Q: What does DFT-HSE06 give for Ga₂SbP (space group I4̄2d, #122)?
A: The theoretical VBM–CBM gap is 1.6 eV.